{"formula": "orthorhombic LiCa2Ge3", "sg": "Pnnm", "case": "r²SCAN geometry, c < a < b setting", "xc": "r²SCAN", "Sharvin conductance per unit area through the (111) plane [×10¹⁵ S/m²]": 0.268}
{"formula": "hydrogenated a-SiCN containing 39 atom % H (Si36N22C28H54 supercell)", "case": "reaction Si-N + H2 → Si-H + H-N of one molecule with one Si-N bond, at one 1.77 Å bond picked as typical, with the attacked Si bonded to 1 N and 3 C, and the leaving N to 3 Si at angles of 113° and 119° to the bond, with the molecule beside it, before it reacts", "xc": "r²SCAN+rVV10", "remark": "the glass is a bond-switching model", "q_Bader(attacked Si) [e]": 2.87, "AIM charge on the departing nitrogen atom [e]": -2.33, "Bader charge of the molecule-derived attacking H [e]": -0.01, "AIM charge on the hydrogen atom being transferred [e]": 0.00}
{"formula": "amorphous SiO2 with 4.1 OH per nm²", "case": "(dimethylamino)trimethylsilane adsorbed, 1.45 nm² cell", "xc": "transition-state theory on r²SCAN+rVV10", "remark": "not checked against measurements; one patch of a glass that a learned potential made; the slab has a lower form", "molecular desorption activation energy from the local Arrhenius slope at 250 °C [eV]": 1.00, "log₁₀ of the Arrhenius prefactor for desorption of the intact molecule, in s⁻¹, at 250 °C": 18.4, "log10 k_des (k_des in s⁻¹) for desorption of the intact molecule at 150 °C": 6.5, "log10 k_des (k_des in s⁻¹) for desorption of the intact molecule at 250 °C": 8.8, "log10 k_des (k_des in s⁻¹) for desorption of the intact molecule at 350 °C": 10.3, "log10 k_des (k_des in s⁻¹) for desorption of the intact molecule at 450 °C": 11.4}
{"formula": "amorphous oxide with a metal composition of In:Ga:Zn = 1:3:6", "case": "In atom (neighbours O at 2.04, 2.09, 2.18, 2.18 and 2.42 Å; nearest metal Ga at 3.04 Å; 5.27 Å from the defect) at an O vacancy holding one H (charge 0; as H on metal; the missing O was bonded to 2 In, 1 Ga and 1 Zn; nearest metals In at 1.9 Å, Zn at 2.0 Å, Ga at 2.6 Å, In at 2.6 Å and Zn at 3.0 Å)", "xc": "HSE06 on r²SCAN geometries", "remark": "not checked against measurements; a learned potential made the glass; this method's Ga and In couplings were 30 to 70% too small in two measured radicals; the isotropic part lacks core polarization; this form is never the stable one in HSE06", "¹¹⁵In isotropic hyperfine coupling constant [MHz]": 164, "principal value of A(¹¹⁵In) with the smallest magnitude [MHz]": 150, "principal value of A(¹¹⁵In) with the second-largest magnitude [MHz]": 152, "largest-magnitude principal value of the ¹¹⁵In hyperfine tensor [MHz]": 190}
{"formula": "clean Si(001)-2×1", "case": "band of the antisymmetric deformation of GeH3 bonded to Si (2 modes per cell) at the reacting site after the step GeH4(g) → GeH3* + H* (at the two atoms of one dimer (bare Si and bare Si)), 2.4 nm² cell", "xc": "r²SCAN+rVV10", "remark": "not checked against measurements; this method's intensities are noisy on Si and Ge, and weak ones by twofold or more; the product may have lower forms", "IR intensity per cell with the field normal to the surface [km/mol]": 1.6}
{"formula": "wurtzite AlN", "sg": "P63mc", "case": "Ni on Al's site, in its lowest form at each charge", "xc": "HSE06", "remark": "not checked against measurements", "acceptor ionization energy (0/1-) [eV]": 2.23, "pressure coefficient of ε(0/-1) − EV [meV/GPa]": 16, "linear pressure coefficient of E_CBM − ε(0/-1) [meV/GPa]": 28}
{"formula": "zinc-blende InAs", "case": "Ag-on-In substitution (AgIn)", "xc": "r²SCAN+rVV10", "remark": "this charge state isn't settled", "Q_Bader(Ag), q = 0 [e]": 0.11}
{"formula": "dissociation step *Ni(CH3)Cl → *NiCl + *CH3 on the (110) facet of NiAl terminated by both Al and Ni", "xc": "optB88-vdW//rev-vdW-DF2", "remark": "the same calculation in rev-vdW-DF2 missed its lab check", "forward activation barrier from the adsorbed reactant [eV]": 0.61}
{"formula": "gas-phase ligand exchange between PtCl2(CO)2 and SiH(CH3)3 to form PtHCl(CO)2 and SiCl(CH3)3", "xc": "ωB97M-V//ωB97X-D3(BJ)", "Eckart tunneling correction factor for the highest transition state at 100 °C": 1, "Eckart tunneling correction factor for the highest transition state at 200 °C": 1, "Eckart tunneling correction factor for the highest transition state at 300 °C": 1, "Eckart tunneling correction factor for the highest transition state at 400 °C": 1}
{"formula": "defect complex of an oxygen vacancy and an added nitrogen atom near the a-SiO2/a-InGaZnO4 heterointerface (model 2)", "case": "1.7 angstroms inside the SiO2 (amorphous) from interface 1", "xc": "r²SCAN", "remark": "one site in one model; a nearby site is lower; a lower state of another sort isn't counted; includes a wider rearrangement of the stack; not checked against measurements", "detachment energy of nitrogen as a free atom, with the charge state staying at +1 [eV]": 5.04}
{"formula": "amorphous In-Ga-O with In:Ga = 1:1", "case": "O atom (bonded to 1 In and 2 Ga at 1.86 to 2.11 Å), melt-quench model no. 4, without defects", "xc": "HSE06 on r²SCAN geometries", "remark": "such values missed their lab check; a learned potential made the glass", "nuclear quadrupole coupling constant C_Q of ¹⁷O [MHz]": 5.67}
{"formula": "+2 charged peroxide defect (self-trapped holes) in amorphous indium gallium zinc oxide (In:Ga:Zn = 4:2:3)", "case": "in a few-Å radius around an O site at the VB edge, original nearest neighbors Zn 1.93 Å, Zn 2.02 Å, In 2.06 Å", "xc": "DD-PBE0", "remark": "a learned potential made the glass; not checked against measurements, and a related check on crystals missed; a single hole may be bound too weakly; one site in one model", "effective Hubbard correlation energy U of the defect [eV]": -0.27}